Within optB88-vdW//rev-vdW-DF2, the reaction Al(CH₃CH(CH₂)CH₃)2* + ZrF₄* → Al(CH₃CH(CH₂)CH₃)2F* + ZrF₃* on Al-terminated D023-ZrAl₃(110) (remark: this method puts whole depositions too far uphill) is found to have a reaction energy with each species adsorbed separately of 0.55 eV. The reaction Si-Si + NH3 → Si-NH2 + H-Si of one molecule with one Si-Si bond in amorphous SiOₓ with x = 1.75 (modelled as Si40O70) (at one 2.35 Å bond picked as typical, with the attacked Si bonded to 3 O and 1 Si, and the leaving Si to 3 O and 1 Si at angles of 102°, 103° and 132° to the bond) was studied in r²SCAN on r²SCAN+rVV10 geometries (remark: the same calculation in r2SCAN+rVV10 missed its lab check on reaction energies; the glass is a bond-switching model; other bonds change too), where its reaction energy relative to the gas-phase molecule and the pristine glass (negative = exothermic) equals 0.26 eV. Within rev-vdW-DF2, the reaction Al(CH3)F2* → Al(CH3)F* + F* on Al-terminated NiAl(100) (remark: this method puts whole depositions too far uphill) is found to have a reaction energy with each species adsorbed separately of 0.12 eV. the reaction Hf(HN(CH3)2)(N(CH3)2)(NH2)* → Hf(N(CH3)2)(NH2)* + HN(CH3)2* on Hf/N-terminated HfN(100) was studied in r²SCAN+rVV10//rev-vdW-DF2 (remark: this method puts whole depositions too far uphill), where its reaction energy with each species adsorbed separately equals -0.12 eV. Within r²SCAN+rVV10//rev-vdW-DF2, the elementary step *IrO → *Ir + *O on Ir(100) (remark: this method puts whole depositions too far uphill) is found to have a reaction energy with each species adsorbed separately of 0.91 eV. Within RPBE//r²SCAN+rVV10, the reaction AlMe3 → AlMe2* + Me* (dissociative adsorption) on bare Ti(0001) (1.19 nm² cell) (remark: not checked against measurements; its electronic state is in doubt; other bonds change too; r2SCAN+rVV10's magnetism here may be an artefact) is found to have an overall reaction energy, from the separated reactants to the product of -2.37 eV. Within r²SCAN+rVV10//rev-vdW-DF2, transfer of a N(CH₃)₂ ligand from adsorbed Al(N(CH₃)₂)2(EtCp) to the Al-terminated Ni₂Al₃(101̄1) surface, leaving Al(N(CH₃)₂)(EtCp)* (remark: this method puts whole depositions too far uphill; an adsorbate's ring lies on the surface, and has nearly left its metal) is found to have a reaction energy with each species adsorbed separately of -0.22 eV. the surface step CpRh(cod)* + O* → CpRh(cyclo[CH₂CH₂CHCHCH₂CHCHCH])* + OH* on the Rh(100) surface (cod: 1,5-cyclooctadiene) was studied in rev-vdW-DF2 (remark: this method puts whole depositions too far uphill; an adsorbate's ring lies on the surface, and has nearly left its metal), where its reaction energy with each species adsorbed separately equals -1.77 eV. The etch step (*Ge)(*GeBr)(*Si)SiBr → (*Ge)(*Si)SiBr2 + *Ge (Br moving from its neighbour; once the site has reacted with 1 Br2) on bare Si₀.₅Ge₀.₅(100) with buckled dimers (p(2×2)) (in-plane cell area of 1.22 nm²) was studied in r²SCAN+rVV10 (remark: not checked against measurements; one random arrangement of the alloy; other bonds change too), where its reaction energy (to the product, at the best site found) equals 2.42 eV. The etch step (*N)(*O)2SiF + HF(g) + HF(g) → (*N)(*O)SiF2 + *OH + HF(g) (HF breaking the Si-O back bond, with a second HF as the proton's relay) on a-Si₂N₂O slab carrying 1.7 NH₂, 3.4 OH and 3.4 NH per nm² of surface (Si bound before reaction to one F (1.59 Å), two O (1.62 and 1.62 Å) and one N (1.70 Å), of which the 1.62 Å bond breaks, 1.18 nm² in-plane cell) was studied in RPBE//r²SCAN+rVV10 (remark: not checked against measurements; its edge-sharing tetrahedra may be unusually reactive; one patch of a glass that a learned potential made; one site of one small amorphous model; the surface is metastable, as it has a lower form), where its net energy change from isolated reactants to isolated products equals -0.02 eV, its energy of the adsorbed products relative to the separated reactants equals -0.29 eV and its desorption energy of the gas-phase product equals 0.27 eV. The reaction Ga-O + H2S → Ga-SH + H-O of one molecule with one Ga-O bond in Ga₂O₃ in non-crystalline form (minimum encountered when sampling such bonds) was studied in rev-vdW-DF2 on r²SCAN+rVV10 geometries (remark: the same calculation in r2SCAN+rVV10 missed its lab check on reaction energies; a learned potential made the glass; the search is unsure in glasses with a metal; the attacked bond doesn't fully break), where its reaction energy relative to the gas-phase molecule and the pristine glass (negative = exothermic) equals -0.84 eV. SiBrCH₃(ads) → CH₃(ads) + SiBr(ads) on Mo/Si-terminated t-MoSi₂(110) was studied in rev-vdW-DF2 (remark: not checked against measurements), where its reaction energy with each species adsorbed separately equals 0.30 eV. Within HSE06-D3(BJ)//r²SCAN+rVV10, the reaction Ge2H5* → GeH2* + GeH3* (decomposition of an adsorbed fragment; the group's GeH3 moves to a surface Si atom that is bonded to its site, and its Ge atom bonds to a surface Si atom that is bonded to its site) at neighbouring atoms of two dimers in one row (Si-Ge2H5 and Si-H) on Si(001)-(2×1), bare except at the reaction site (surface supercell of 2.36 nm²) (remark: not checked against measurements; a state with two lone dangling bonds may have a lower, spin-polarized form; other bonds change too; the reference surface relaxed to a lower form) is found to have a reaction energy, E(products) − E(reactants) of 0.03 eV. Within PBE0-D3(BJ) on r²SCAN+rVV10 geometries, the reaction Zn-O + HF → Zn-F + H-O of one molecule with one Zn-O bond in Zn₂SiO₄ in non-crystalline form (averaged over 3 representative bonds) (remark: the same calculation in r2SCAN+rVV10 missed its lab check on reaction energies; a learned potential made the glass; the search is unsure in glasses with a metal; many such bonds gave no path; at some sites the attacked bond doesn't fully break) is found to have a reaction energy relative to the gas-phase molecule and the pristine glass (negative = exothermic) of 0.66 eV. CH₃OH(a) → CH₃(a) + OH(a) on Mo(110) precovered with 1.8 × 10¹⁴ CH₂CHCHCH₂/cm² (A = 1.12 nm²) was studied in RPBE//rev-vdW-DF2 (remark: not checked against measurements; the layer has a lower arrangement that the search missed), where its reaction energy with each species adsorbed separately equals -1.53 eV. Within r²SCAN+rVV10//rev-vdW-DF2, the reaction Al(N(CH3)2)2* → Al(N(CH3)2)* + N(CH3)2* on Al/Cu-terminated η2-CuAl(001) (axes b < c < a) (remark: this method puts whole depositions too far uphill) is found to have a reaction energy with each species adsorbed separately of 0.63 eV. The reaction TiCl2* → TiCl* + Cl* (further dissociation; following TiCl4 → TiCl3* + Cl* and then TiCl3* → TiCl2* + Cl*; the grafted Ti is bonded to four W of the surface) on unpassivated W(110) surface (surface supercell of 1.13 nm²) was studied in r²SCAN+rVV10 (remark: not checked against measurements), where its reaction energy, E(products) − E(reactants) equals 0.63 eV and its energy of reaction to the product, lowest-energy site found equals 0.47 eV. Within HSE06-D3(BJ)//r²SCAN+rVV10, the ligand transfer F* + Zn(acac)2 → acac* + ZnF(acac), which hands acac to the added Al atom (originally bonded to 5 F) on α-AlF3(01-12) with one added AlF3 unit (1.92 nm² cell) (remark: not checked against measurements; the product has a lower form) is found to have a reaction energy from the strongest-bound state located to the separated products of 2.91 eV. Within optB88-vdW//rev-vdW-DF2, surface-bound SiCl₂N(C(CH₃)(NCH(CH₃)₂))(CH(CH₃)₂) splitting into surface-bound iPr-amd and SiCl₂ on NiSi(010) with Ni/Si termination (axes b < a < c) (iPr-amd: N,N'-diisopropylacetamidinate) (remark: not checked against measurements) is found to have a reaction energy with each species adsorbed separately of -0.75 eV. Within optB88-vdW//rev-vdW-DF2, the decomposition of adsorbed Ta(CH₃O)₂(NH₂) to adsorbed Ta(CH₃O)₂(NH) and adsorbed H on the nitrogen-terminated (101̄1) face of ε-TaN (remark: this method puts whole depositions too far uphill) is found to have a reaction energy with each species adsorbed separately of -1.58 eV. The reaction Sr-O + HCl → Sr-Cl + H-O of one molecule with one Sr-O bond in amorphous SrTiO3 (at one 2.66 Å bond picked for a low transition state, with the attacked Sr bonded to 7 O, and the leaving O to 1 Ti and 3 Sr at angles of 81°, 107° and 136° to the bond) was studied in rev-vdW-DF2 on r²SCAN+rVV10 geometries (remark: the same calculation in r2SCAN+rVV10 missed its lab check on reaction energies; a learned potential made the glass; other bonds change too; the search is unsure in glasses with a metal; the molecule falls apart with no barrier), where its reaction energy relative to the gas-phase molecule and the pristine glass (negative = exothermic) equals -1.70 eV. Within rev-vdW-DF2 on r²SCAN+rVV10 geometries, the reaction W-O + HBr → W-Br + H-O of one molecule with one W-O bond in amorphous WO3 (mean over 2 typical bonds) (remark: the same calculation in r2SCAN+rVV10 missed its lab check on reaction energies; a learned potential made the glass; its cells are open ones, with large voids; the search is unsure in glasses with a metal; many such bonds gave no path; at some sites the attacked bond doesn't fully break) is found to have a reaction energy relative to the gas-phase molecule and the pristine glass (negative = exothermic) of -0.25 eV. the reaction SiH4* → SiH3* + H* on Si-terminated IrSi(011) (axes b < a < c) precovered with 4.4 PF3 per nm² (A = 1.57 nm²) was studied in optB88-vdW//rev-vdW-DF2 (remark: not checked against measurements; an adsorbed state may be short-lived), where its reaction energy with each species adsorbed separately equals -0.37 eV. Within r²SCAN+rVV10//rev-vdW-DF2, the reaction CH3CH2CH2CH* → CH3CH2CH2C* + H* on Al/Ru-terminated RuAl(110) (remark: not checked against measurements; the slab's lower magnetic state isn't used) is found to have a reaction energy with each species adsorbed separately of -0.88 eV.